formula & space group & theory & magnetic moment per atom [μB per atom] \\
\hline
alpha-MnS & Fm-3m & r2SCAN+rVV10 & 0.00 \\
ZnCoAlO₄ & P4₁22 & r2SCAN+U & 0.00 \\
NiCr₂O₇ & P2₁ & r2SCAN+U & 0.00 \\
GeSeS & I-42d & PBEsol & 0.00 \\
Sn3Ge4Si & C2 & r2SCAN+rVV10 & 0.00 \\
BaAl4GeTe8 & C2 & r2SCAN & 0.00 \\
CsKMgCl₄ & Pnma & r2SCAN & 0.00 \\
Si20BC18N & Pmm2 & r2SCAN & 0.00 \\